formula & case & method & remark & IP (bulk VBM, higher-vacuum-level side) [eV] & ionisation potential from the bulk valence band maximum at the lower-vacuum-level face [eV] \\
\hline
isolated slab with 7 metal-atom layers built from bulk non-polar Pbcn HfO$_{2}$ in the (101) orientation & indexed on a 4.9 × 5.7 × 5.2 Å cell, bare & HSE06 on r2SCAN+rVV10 geometries & this method missed its lab check; the k-mesh can miss a band edge & 7.84 & 7.51 \\